Si3Ge (P-4m2) with B on 0.521% of the Si sites (1.9×10²⁰ cm⁻³), ordered alloy, periodic array of neutral dopants, site beside 4 Si, at the undoped r2SCAN lattice, site symmetry -42m, no spin-orbit coupling | TASK on r2SCAN geometries (remark: the same calculation in HSE06 missed its lab check; another form is close in energy, and other methods may prefer it) | calculated change in Eg on adding as many holes to the undoped host in jellium: 0.004 eV | hole optical mass in the jellium-doped pure host at equal carrier density: 0.287 m_0 | unscreened plasma energy of the undoped host at the same hole concentration with a jellium background: 0.952 eV
silicon-doped c-BN (F-43m) (Si on 1.56% of B sites, 1.3×10²¹ Si atoms per cm³), periodically doped with neutral impurities, r2SCAN cell parameters from before doping, excluding SOC | HSE06 on r2SCAN geometries (remark: this method missed its lab check) | calculated band gap change of the undoped host at the same electron concentration in a jellium background: -0.063 eV | optical effective mass m*_opt of the dopant-free host with as many extra electrons and a uniform neutralizing background: 0.400 m_0 | bare free-carrier plasmon energy of the impurity-free host with the same number of added electrons in jellium: 2.14 eV